Simulation summary

| crystal | case | theory | E_vac − E_F [eV] |
|---|---|---|---|
| Ta2PdS6 | ultrathin sheet, +1.6% biaxial strain in its plane | r2SCAN meta-GGA | 5.57 |